H migration toward the interior of NiAl at its Al/Ni-terminated (110) facet, the most weakly bound atom of an adsorbed layer of 10.0 H atoms/nm² (7 per cell), with the others left on the surface, from its most stable site on the surface to that up to 2.15 Å deep, no tunneling | r2SCAN+rVV10 + harmonic transition-state theory on rescaled rev-vdW-DF2 geometries and vibrations (remark: not checked against measurements) | log₁₀ k (T = 200 °C, k in s⁻¹): 0.9